gas-phase reaction Si(OiPr)4 → Si(OH)(OiPr)3 + propene by r²SCAN-D4//PBE0-D3(BJ) (remark: not checked against measurements) -> reaction enthalpy at 298 K 68.1 kJ/mol
gas-phase reaction MoO2Br2 + SiCl(OSiH3)3 → MoO2BrCl + SiBr(OSiH3)3, second reactant: a molecular model of a chloride; surface modeled: silica by PBE0-D3(BJ)//ωB97X-D3(BJ) (remark: not checked against measurements) -> reaction enthalpy at 298 K 10.9 kJ/mol
gas-phase reaction AsCl3 + NH3 → AsCl2(NH2) + HCl by ωB97M(2)//PBE0-D3(BJ) (remark: not checked against measurements) -> reaction enthalpy at 298 K 29.6 kJ/mol
gas-phase reaction AlBr3 + H2O → AlBr2(OH) + HBr by r²SCAN-D4//PBE0-D3(BJ) (remark: not checked against measurements) -> reaction enthalpy at 298 K 14.5 kJ/mol